formula, space group, system, theory, result
(112̄0)-oriented CuPt-ordered GaInSb₂ surface, -, 8.9 Å thick layer, PBEsol, average distance from each atom to its closest neighbor 2.689 angstrom; geometric slab thickness excluding atomic radii 7.658 angstrom; smallest interatomic separation 2.638 angstrom
La3Ga, Pm-3m, -, PBE, a-axis length 4.953 angstrom; density ρ 6.649 g/cm³; average distance from each atom to its closest neighbor 3.502 angstrom; smallest interatomic separation 3.502 angstrom
monoclinic MoNbSi₃C₅, Cm, -, PBEsol, average volume per atom 11.5 Å^3/atom
monoclinic In₃B₂AlSb₆, P2, "Sn_Sb (next to 1 B), sublattice concentration 1/12", SevenNet-0 (machine-learned potential), substitutional energy 0.30 eV